Calculated properties

* NH2/NH-terminated amorphous Si3N4 (4.3 NH2/nm², 4.3 NH/nm²), H2 adsorbed on a full inhibitor layer of benzotriazole (bound by benzotriazole + NH2* → C6H4N3* + NH3; 3.4 per nm²), cell footprint 1.16 nm²: r2SCAN+rVV10 (remark: one patch of a glass that a learned potential made; the slab has a lower form) shortest distance from the molecule's H to the surface's N 2.92 Å, net Bader charge of the adsorbed molecule 0.00 e
* ZrO2:Sn (Pca2₁, Sn on 6.25% of cation sites), zero stress, single Zr30Sn2O64 SQS, single domain, axis 1 ∥ long axis, axis 3 ∥ P (fluorite reference): DFT (PBEsol) (remark: not checked against measurements) piezoelectric constant d33 -3.1 pm/V, piezoelectric constant d31 -4.7 pm/V, piezoelectric constant d32 -2.8 pm/V, piezoelectric constant d15 -4.4 pm/V, piezoelectric constant d24 8.3 pm/V, piezoelectric constant d33,f of a clamped film (along c) -5.30 pm/V
* amorphous Al2O3 surface bearing 7.2 OH groups per nm², reaction [C5H7O2]* + MoOCl4 → Cl* + [C5H7O2]MoOCl3* at a full inhibitor layer of acetylacetone (enol) (bound by Hacac + OH* → C5H7O2* + H2O; 3.6 per nm²), cell footprint 1.11 nm²: HSE06-D3(BJ)//r2SCAN+rVV10 (remark: not checked against measurements; a higher saddle may lie on the way; an unconfirmed saddle; one patch of a glass that a learned potential made; the slab has a lower form) transition-state energy (relative to the separated reactants) 2.21 eV
* perovskite phase of LaLuO3, (001) film coherently strained by -3% in plane, P21/m, pseudocubic frame with a ≤ b, monodomain at 0 K and fixed strain: r2SCAN+rVV10 with PBEsol's Born charges and ε∞ (remark: not checked against measurements) mean static permittivity 29.1, static permittivity normal to the film 34.9, static permittivity along a 21.4, static permittivity along b 31.2, static permittivity along c 34.9
* the first transition state in the aqueous cleavage of the Ga-P bond of Ga(OH)2(H2O)-PH2 (a cluster model of GaP) by HF, 4 further explicit waters, etchant at 1 mol/L, a path on which the metal first binds the new group; at this point: H transfer: ωB97M-V/SMD//B3LYP-D4 Ga-P Wiberg bond order (bond to the leaving group) 0.77, intrinsic atomic orbital charge on the central Ga 1.19 e, intrinsic atomic orbital charge on the leaving P 0.03 e
* InGaZnO4 with an amorphous structure, Ga atom (bonded to 4 O; 3.18 Å from the defect) at an O vacancy holding one H (charge +1; as H on metal; the missing O was bonded to 2 Ga and 1 Zn; nearest metals Zn at 2.2 Å, Ga at 2.2 Å, Ga at 2.4 Å, Zn at 2.8 Å and Ga at 3.2 Å): r2SCAN meta-GGA (remark: such values missed their lab check; a learned potential made the glass) quadrupole coupling C_Q of ⁷¹Ga -18.1 MHz, field-gradient asymmetry η 0.88
* (101) surface of α-cristobalite SiO2 with 4.9 Cl/nm², etch step (*O)3SiCl + H2O(g) → (*O)3Si(OH) + HCl(g) (H2O replacing Cl), simulation cell with a 1.63 nm² cross-section parallel to the surface: RPBE//r2SCAN+rVV10 (remark: r2SCAN+rVV10 missed its lab check on barriers; a higher saddle may lie on the way) activation barrier (from the adsorbed state) 0.90 eV, transition-state energy (relative to the separated reactants) 1.11 eV, reverse barrier (from the adsorbed products) 1.20 eV, overall barrier (largest rise from any state to a later one, desorption included) 1.11 eV
* clean (010) facet of α-MoO3, ligand transfer O* + COF2 → O-COF* + F*, which hands F to a top Mo atom (originally bonded to 6 O), simulation cell with a 1.29 nm² cross-section parallel to the surface: transition-state theory on RPBE//r2SCAN+rVV10 (remark: not checked against measurements; the slab may be too thin) log10 of the rate of crossing the barrier in s⁻¹ (from the gas at 1 Torr, per free site, 150 °C) -23.8, log10 of the rate of crossing the barrier in s⁻¹ (from the gas at 1 Torr, per free site, 250 °C) -19.1, log10 of the rate of crossing the barrier in s⁻¹ (from the gas at 1 Torr, per free site, 350 °C) -15.8